DFT results

Crystal  Space group  System  Functional  Remark  Magnetic moment [μB/atom]
MgFe<sub>2</sub>O<sub>3</sub>  Immm, No. 71  constrained to the MgCu<sub>2</sub>O<sub>3</sub> lattice  N12  -  1.32
FeCo<sub>3</sub>B<sub>4</sub>  Pm, No. 6  -2.25% uniaxial deformation along [010], cell otherwise fixed  DFT-PBEsol  -  0.11
Ba<sub>3</sub>Mn<sub>2</sub>O<sub>3</sub>S<sub>4</sub>  P6<sub>3</sub>, No. 173  -  hybrid DFT (HSE06)  -  0.50
FeRh<sub>2</sub>S<sub>4</sub>  P-1, No. 2  uniaxial strain ∥ [001]: +2%  DFT (LDA)  -  0.00
plutonia (PuO<sub>2</sub>)  I4<sub>1</sub>/amd, No. 141  -  SCAN+rVV10  -  1.33
PrRuSi  P4/nmm, No. 129  constrained to the PrNiSi lattice  r2SCAN-L  4f moments left out  0.01
Sr<sub>3</sub>RuFe<sub>2</sub>O<sub>9</sub>  P-3m1, No. 164  +0.5% biaxial strain parallel to (11-20)  hybrid DFT (HSE06)  -  0.80
TiRhCoTl  F-43m, No. 216  -  DFT-PBEsol  -  0.25